With LDA, we obtain for rhombohedral InAl$_3$PSb$_3$ (R3m) (-1% [11-20] uniaxial strain) an elastic strain energy of 0.732 meV/atom and a uniaxial stress (+ tensile, − compressive) of -0.854 GPa.
With PBEsol, we obtain for orthorhombic BeHgZnS$_3$ (Imm2) (biaxial ε$_∥$ = +0.75%, (100) plane) an elastic strain energy of 0.945 meV/atom and an avg. in-plane stress (+ = tension) of 1.052 GPa.
Calculations on monoclinic Ga$_2$O$_3$ (uniaxial [010] strain of +2%, laterally clamped) with PET-MAD-S 1.6 (machine-learned potential) yield an elastic strain energy of 4.204 meV/atom and a uniaxial stress (+ tensile, − compressive) of 6.353 GPa.
Calculations on ZrS2 (P63mc) (+1.2% uniaxial strain along [0001]) with rev-vdW-DF2 yield an elastic strain energy of 0.310 meV/atom and a uniaxial stress (+ tensile, − compressive) of 0.369 GPa.
With GAM, we obtain for orthorhombic InAl$_2$N$_3$ (Imm2) (biaxial ε$_∥$ = -0.5%, (010) plane) an elastic strain energy of 0.770 meV/atom and an avg. in-plane stress (+ = tension) of -1.767 GPa.
Calculations on double perovskite Ba$_2$ScSbO$_6$ (biaxial ε$_∥$ = +2.25%, (001) plane) with r²SCAN yield an elastic strain energy of 12.72 meV/atom and an avg. in-plane stress (+ = tension) of 6.211 GPa.
Calculations on monoclinic CaZnP (C2/m) (uniaxial [010] strain of +3%, laterally clamped) with PBEsol yield an elastic strain energy of 5.934 meV/atom and a uniaxial stress (+ tensile, − compressive) of 2.969 GPa.
With SG4, we obtain for rutile PbO$_2$ (+1.5% biaxial strain parallel to (110), zero out-of-plane strain) an elastic strain energy of 6.592 meV/atom and an avg. in-plane stress (+ = tension) of 5.178 GPa.
Calculations on rhombohedral ScIn$_2$AlN$_4$ (R-3m) (biaxial ε$_∥$ = +3.6%, (0001) plane) with r²SCAN yield an elastic strain energy of 40.18 meV/atom and an avg. in-plane stress (+ = tension) of 15.21 GPa.
Calculations on MgCd3SSe3 (R3m) (-1% biaxial strain in the (0001) plane) with PBEsol yield an elastic strain energy of 1.478 meV/atom and an avg. in-plane stress (+ = tension) of -0.890 GPa.
Calculations on Cu2ZnSiS2Se2 (Fmm2) (-1% biaxial strain in the (001) plane) with MACE-MPA-0 (machine-learned potential) yield an elastic strain energy of 0.958 meV/atom and an avg. in-plane stress (+ = tension) of -0.770 GPa.
Calculations on scheelite LuVO$_4$ (+2.4% biaxial strain parallel to (110), zero out-of-plane strain) with SevenNet-0 (machine-learned potential) yield an elastic strain energy of 12.75 meV/atom and an avg. in-plane stress (+ = tension) of 6.950 GPa.
Calculations on tetragonal MgCdHg$_2$Se$_4$ (I-42m) (-0.8% [100] uniaxial strain) with PBEsol yield an elastic strain energy of 0.128 meV/atom and a uniaxial stress (+ tensile, − compressive) of -0.180 GPa.
Calculations on cubic SrCa$_3$O$_4$ (Pm-3m) (biaxial ε$_∥$ = +3%, (001) plane) with vdW-DF-C09 yield an elastic strain energy of 18.13 meV/atom and an avg. in-plane stress (+ = tension) of 6.132 GPa.
Calculations on tetragonal ZnIn$_2$Se$_4$ (P-42m) (biaxial ε$_∥$ = -2%, (001) plane) with LDA yield an elastic strain energy of 3.630 meV/atom and an avg. in-plane stress (+ = tension) of -1.182 GPa.
With GFN1-xTB (tight binding), we obtain for tetragonal B$_2$NP (P-4m2) (biaxial ε$_∥$ = -1.2%, (110) plane) an elastic strain energy of 4.015 meV/atom and an avg. in-plane stress (+ = tension) of -6.218 GPa.
Calculations on cubic NaYRuH$_6$ (F-43m) (biaxial ε$_∥$ = -2.4%, (111) plane) with r²SCAN yield an elastic strain energy of 5.444 meV/atom and an avg. in-plane stress (+ = tension) of -3.984 GPa.
Calculations on hexagonal Li$_{10}$N$_3$Br (P-6m2) (biaxial ε$_∥$ = +1%, (0001) plane) with PBEsol+D3(BJ) yield an elastic strain energy of 0.822 meV/atom and an avg. in-plane stress (+ = tension) of 1.260 GPa.
Calculations on w-BN (P63mc) (-3% uniaxial strain along [11-20]) with PET-OMat-S (machine-learned potential) yield an elastic strain energy of 15.43 meV/atom and a uniaxial stress (+ tensile, − compressive) of -28.50 GPa.
With GFN1-xTB (tight binding), we obtain for hcp Ir (biaxial ε$_∥$ = +2.4%, (11-20) plane) (remark: doubtful) an elastic strain energy of -3.699 meV/atom and an avg. in-plane stress (+ = tension) of 1.341 GPa.
Calculations on rhombohedral Ra$_2$LaSbO$_6$ (R-3) (-0.75% [11-20] uniaxial strain) with PBEsol yield an elastic strain energy of 0.396 meV/atom and a uniaxial stress (+ tensile, − compressive) of -1.014 GPa.
With r²SCAN, we obtain for half-Heusler TiCoSb (F-43m) (-0.75% biaxial strain in the (001) plane) an elastic strain energy of 2.227 meV/atom and an avg. in-plane stress (+ = tension) of -2.511 GPa.
Calculations on SiGe (P-4m2) (+3% uniaxial strain along [100]) with PBEsol yield an elastic strain energy of 8.088 meV/atom and a uniaxial stress (+ tensile, − compressive) of 3.962 GPa.
Calculations on rock-salt InSe (Fm-3m) (+0.75% biaxial strain in the (001) plane) with PBEsol (remark: doubtful: the k-mesh, or the interpolation on it, may be too coarse) yield an elastic strain energy of 0.953 meV/atom and an avg. in-plane stress (+ = tension) of 0.748 GPa.